Simulation summary

Within r2SCAN+rVV10, FeOCl·H2O (space group P-1, No. 2) is found to have a formation enthalpy of -1.25 eV atom⁻¹.
Within DFT-r2SCAN, La2IrSi (space group Amm2, No. 38) is found to have a formation enthalpy of -0.83 eV atom⁻¹.
YSc4N5 (space group I4/mmm) was studied in DFT-r2SCAN, where its formation enthalpy equals -2.08 eV atom⁻¹.
Within DFT-PBE, NiSeO4 (space group Cmcm, No. 63) is found to have a formation enthalpy of -0.62 eV atom⁻¹.
Within r2SCAN+rVV10, Cs2SnGeBr6 (space group Pm, No. 6) is found to have a formation enthalpy of -1.29 eV atom⁻¹.
Within r2SCAN+rVV10, MnBeAs (space group Pnma, No. 62) is found to have a formation enthalpy of -0.10 eV atom⁻¹.
Ba3P14 (space group C2, No. 5) was studied in r2SCAN+rVV10, where its formation enthalpy equals -0.52 eV atom⁻¹.
ZrMn6Sn6 (space group P6/mmm, No. 191) was studied in DFT-PBE, where its formation enthalpy equals -0.08 eV atom⁻¹.
perite PbBiO2Cl was studied in DFT-HSE06, where its formation enthalpy equals -1.24 eV atom⁻¹.
Within DFT-r2SCAN, Sc2Ru3Os (space group P63/mmc, No. 194) is found to have a formation enthalpy of -0.41 eV atom⁻¹.
hexagonal Li2O2 (space group P63/mmc, No. 194) was studied in DFT-PBE, where its formation enthalpy equals -1.41 eV atom⁻¹. As measured, it has a formation enthalpy of -151.7 kcal/mol (298 K).
Within DFT-PBE, hexagonal BaVS3 (space group P63/mmc) is found to have a formation enthalpy of -1.39 eV atom⁻¹.
Tl2Fe2Mo2O13 (space group P312, No. 149) was studied in DFT-r2SCAN, where its formation enthalpy equals -1.48 eV atom⁻¹.
Within HSE06+D3, Ba2Sn2TeSe3 (space group Pc, No. 7) is found to have a formation enthalpy of -1.39 eV atom⁻¹.
BaRu2Ge2 (space group I4/mmm) (no spin) was studied in DFT-r2SCAN, where its formation enthalpy equals -0.51 eV atom⁻¹.
wulfenite (PbMoO4) (space group I41/a) was studied in DFT-r2SCAN, where its formation enthalpy equals -1.98 eV atom⁻¹. In the lab, PbMoO4 (I41/a) shows a formation enthalpy of -1051.9 kJ/mol (wulfenite, 298.15 K).
Within DFT-r2SCAN, Cu3Mn3Ta2O12 (space group Cm, No. 8) is found to have a formation enthalpy of -1.96 eV atom⁻¹.
Rb2MgZnBr6 (space group P4/m, No. 83) was studied in DFT-PBEsol, where its formation enthalpy equals -1.37 eV atom⁻¹.
α-ZrNI was studied in vdW-DF-cx, where its formation enthalpy equals -1.51 eV atom⁻¹.
LuFe3B2 (space group P6/mmm, No. 191) was studied in DFT-r2SCAN, where its formation enthalpy equals -0.27 eV atom⁻¹.
NaLaTc2O6 (space group Pmc21, No. 26) was studied in DFT-r2SCAN, where its formation enthalpy equals -2.30 eV atom⁻¹.
(H3O)Na3(SO4)2·H2O (space group P1, No. 1) was studied in DFT-r2SCAN, where its formation enthalpy equals -1.54 eV atom⁻¹.
Within DFT-PBE, LaPd3Be (space group Pm-3m, No. 221) is found to have a formation enthalpy of -0.65 eV atom⁻¹.
Within r2SCAN+rVV10, ReMn6N2H7 (space group Fm-3m) is found to have a formation enthalpy of -0.12 eV atom⁻¹.